[rev-vdW-DF2//r²SCAN+rVV10] amorphous SiO2 with 4.1 OH per nm², dicarbonyl(methylcyclopentadienyl)(nitrosyl)molybdenum adsorbed on a full inhibitor layer of bis(dimethylamino)dimethylsilane (bound by SiMe2(NMe2)2 + H* → SiC4H12N* + C2H7N; 2.1 per nm²), 1.45 nm² cell (remark: not checked against measurements; one patch of a glass that a learned potential made; the slab has a lower form): ΔE_ads for the molecularly adsorbed state (negative = stable) = -0.72 eV
[r²SCAN+rVV10] pristine Cu(111), tricarbonyl(trimethylenemethane)ruthenium adsorbed on a full inhibitor layer of octylphosphonic acid (bound by OctPO3H2 → PC8H18O3* + ½ H2; 5.4 per nm²), less one molecule per cell,, 1.48 nm² of surface per supercell (remark: not checked against measurements; the reference layer relaxed to a lower form): ΔE_ads for the molecularly adsorbed state (negative = stable) = -0.37 eV
[transition-state theory on rev-vdW-DF2//r²SCAN+rVV10] clean TiN(100) surface, reaction RuCpEt(CO)2 → Ru(C5H5)(CO)2* + Et* (RuCpEt(CO)2 = dicarbonyl(cyclopentadienyl)(ethyl)ruthenium) at a full inhibitor layer of aniline (bound by aniline → C6H6N* + ½ H2; 4.5 per nm²), cell footprint 1.78 nm², gas pressure set to 10 Pa (remark: not checked against measurements; from a constrained structure, not a true saddle; the inhibitors move aside, over an unknown barrier; with estimated vibrations): log10 of the first-order rate constant for reaction of the adsorbed species, in s⁻¹, at 250 °C = -30.4
[rev-vdW-DF2//r²SCAN+rVV10] a-Ta2O5 with a surface OH coverage of 4.7 per nm², reaction Ru(tmm)(CO)3 → Ru(tmm)(CO)2* + CO (Ru(tmm)(CO)3 = tricarbonyl(trimethylenemethane)ruthenium) at a full inhibitor layer of butylphosphonic acid (bound by BuPO3H2 + OH* → PC4H10O3* + H2O; 4.7 per nm²), 1.27 nm² of surface per supercell (remark: not checked against measurements; a structure isn't fully relaxed; from a constrained structure, not a true saddle; one patch of a glass that a learned potential made; other bonds change too; the inhibitors move aside, over an unknown barrier; the slab has a lower form): ETS − E(separated reactants) = 9.51 eV, surface reaction barrier starting from the adsorbed state = 9.95 eV, change in transition-state energy on inhibition, inhibited minus uninhibited, most favourable site on each surface = 8.62 eV
[rev-vdW-DF2//r²SCAN+rVV10] bare cubic-phase TaN(100) with a distortion, reaction Ru(acac)3 → Ru(acac)2* + acac* (Ru(acac)3 = tris(acetylacetonato)ruthenium), 1.54 nm² of surface per supercell (remark: not checked against measurements; a structure isn't fully relaxed; its electronic state is in doubt; the ideal slab's distortion is peculiar to this cell): ΔEr for forming the adsorbed products from the non-interacting reactants, with the surface annealed = -7.47 eV
[r²SCAN+rVV10] Co(0001), with a full layer of H in fcc hollows, MoCl5 adsorbed, 0.84 nm² cell (remark: not checked against measurements; a structure isn't fully relaxed; the adsorbed molecule has a nearly broken bond): ΔE_ads for the molecularly adsorbed state (negative = stable) = -0.93 eV
[rev-vdW-DF2//r²SCAN+rVV10] pristine Mo(110), triisobutylaluminium adsorbed on a full inhibitor layer of aniline (bound by aniline → C6H6N* + ½ H2; 2.6 per nm²), less one molecule per cell,, 1.54 nm² of surface per supercell (remark: not checked against measurements): ΔE_ads for the molecularly adsorbed state (negative = stable) = -1.59 eV
[transition-state theory on r²SCAN+rVV10] a-MoO3 (4.1 OH nm⁻²), modelling the native oxide of molybdenum, bearing the surface product of O-H* + MoOF4 → O-MoOF3* + HF, reaction MoOF3* + H2 → MoHOF2* + HF, cell footprint 1.46 nm², gas pressure set to 10 Pa (remark: not checked against measurements; from a constrained structure, not a true saddle; one patch of a glass that a learned potential made; the precursor's own reaction is doubtful; with estimated vibrations): log10 of the reactive sticking coefficient at 250 °C = -14.4
[rev-vdW-DF2//r²SCAN+rVV10] pristine W(110), reaction [C6H6N]* + Ta(NMe2)5 → NMe2* + [C6H6N]Ta(NMe2)4* (Ta(NMe2)5 = pentakis(dimethylamido)tantalum) at a full inhibitor layer of aniline (bound by aniline → C6H6N* + ½ H2; 2.7 per nm²), less one molecule per cell,, 1.48 nm² of surface per supercell (remark: not checked against measurements; from a constrained structure, not a true saddle): ETS − E(separated reactants) = 1.04 eV, surface reaction barrier starting from the adsorbed state = 1.97 eV
[HSE06-D3(BJ)//r²SCAN+rVV10] Cu2O(100) terminated by 5.6 bridging OH per nm² (native Cu oxide model) with the chemisorbed product of MoOCl4 at O-H*, namely O-MoOCl3*, after HCl is eliminated, reaction MoOCl3* + H2 → MoHOCl2* + HCl, 1.43 nm² of surface per supercell (remark: not checked against measurements; its electronic state is in doubt; the precursor's own reaction is doubtful): surface reaction barrier starting from the adsorbed state = 0.98 eV, ETS − E(separated reactants) = 0.85 eV, ΔE_rxn (separated reactants → adsorbed products) = 0.78 eV, reaction energy to the fully separated products, referenced to the separated reactants = 1.19 eV, by-product desorption energy = 0.41 eV
[rev-vdW-DF2//r²SCAN+rVV10] bare amorphous Al2O3 surface, reaction Ru(tmm)(CO)3 → Ru(tmm)(CO)2* + CO (Ru(tmm)(CO)3 = tricarbonyl(trimethylenemethane)ruthenium), 1.11 nm² of surface per supercell (remark: r2SCAN+rVV10 missed its lab check on barriers; one patch of a glass that a learned potential made): ETS − E(separated reactants) = 0.20 eV
[optB88-vdW//r²SCAN+rVV10] pristine Ru(10-10), reaction Hf(NMe2)4 → C8H23HfN4* + H* (by C-H scission; Hf(NMe2)4 = tetrakis(dimethylamido)hafnium) at a full inhibitor layer of aniline (bound by aniline → C6H6N* + ½ H2; 3.3 per nm²), less one molecule per cell,, 0.92 nm² of surface per supercell (remark: not checked against measurements; crowded by its periodic images; its electronic state is in doubt; r2SCAN+rVV10's magnetism here may be an artefact): surface reaction barrier starting from the adsorbed state = 0.89 eV
[transition-state theory on rev-vdW-DF2//r²SCAN+rVV10] hydroxylated monoclinic ZrO2(-111) facet bearing 4.5 bridging OH groups per square nanometer, reaction Ru(acac)2(CO)2 → RuC12H14O6* (in which its C bonds to the surface's O; Ru(acac)2(CO)2 = bis(acetylacetonato)dicarbonylruthenium), cell footprint 1.33 nm², gas pressure set to 10 Pa (remark: this method missed its lab check on sticking probabilities; crowded by its periodic images; includes a rearrangement of the surface; the adsorbed molecule has a nearly broken bond; the saddle may be that of another motion; with estimated vibrations): log10 of the net rate per site in s⁻¹ at 150 °C, ignoring competing reactions = -18.2, log10 of the net rate per site in s⁻¹ at 250 °C, ignoring competing reactions = -14.4, log10 of the net rate per site in s⁻¹ at 350 °C, ignoring competing reactions = -12.6, log10 of the net rate per site in s⁻¹ at 450 °C, ignoring competing reactions = -11.4
[transition-state theory on HSE06-D3(BJ)//r²SCAN+rVV10] 4H-SiC(0001) surface with one OH group bonded to each topmost Si, reaction O-H* + Hf(OtBu)4 → O-Hf(OtBu)3* + tBuOH (Hf(OtBu)4 = tetrakis(tert-butoxo)hafnium), cell footprint 1.80 nm², gas pressure set to 10 Pa (remark: r2SCAN+rVV10 missed its lab check on sticking probabilities; on the hexagonally stacked one of this polytype's two terraces): log10 of the net rate per site in s⁻¹ at 150 °C, ignoring competing reactions = -4.0, log10 of the net rate per site in s⁻¹ at 250 °C, ignoring competing reactions = -4.6, log10 of the net rate per site in s⁻¹ at 350 °C, ignoring competing reactions = -5.0, log10 of the net rate per site in s⁻¹ at 450 °C, ignoring competing reactions = -5.3
[transition-state theory on r²SCAN+rVV10] amorphous WO3 with 4.1 OH per nm² (a model of tungsten's native oxide), carrying the product of O-H* + Ru(cymene)(chd) → O-Ru(chd)(cymene·H)*, reaction Ru(chd)(cymene·H)* + H2 → RuH(chd)* + cymene·H2 (with further changes of bonds), 1.46 nm² cell, gas at 10 Pa (remark: not checked against measurements; one patch of a glass that a learned potential made; other bonds change too): −kB d ln k_des/d(1/T) of the gaseous product at 250 °C = 1.53 eV, lg(A/s⁻¹), desorption of the gaseous product, T = 250 °C = 19.6, common logarithm of k_des in s⁻¹ for the volatile product at 250 °C = 4.9
[transition-state theory on r²SCAN+rVV10] hydroxylated wurtzite ZnO(0001) (5.6 bridging OH/nm²), reaction O-[C3H9Si]* + Hf(NMe2)4 → O-Hf(NMe2)3* + [C3H9Si]NMe2 (Hf(NMe2)4 = tetrakis(dimethylamido)hafnium) at a full inhibitor layer of (dimethylamino)trimethylsilane (bound by SiMe3(NMe2) + H* → SiC3H9* + C2H7N; 2.8 per nm²), cell footprint 1.44 nm², gas pressure set to 10 Pa (remark: not checked against measurements; a higher saddle may lie on the way; from a constrained structure, not a true saddle; the polar slab has an unscreened field; the separated products may be too high; with estimated vibrations): log10 of the net rate per site in s⁻¹ at 150 °C, ignoring competing reactions = -36.3, log10 of the net rate per site in s⁻¹ at 250 °C, ignoring competing reactions = -30.8, log10 of the net rate per site in s⁻¹ at 350 °C, ignoring competing reactions = -27.1